Simulation summary

When single Cs atom on free-standing monolayer 1H-WS$_2$ with one S of the top layer substituted by O (adsorption site on approach from below) is calculated with r²SCAN+rVV10 (remark: the spin state depends on the k-mesh), the atomic moment of cesium by Hirshfeld analysis is 0.00 μ_B and the total spin magnetic moment is 1 μ_B.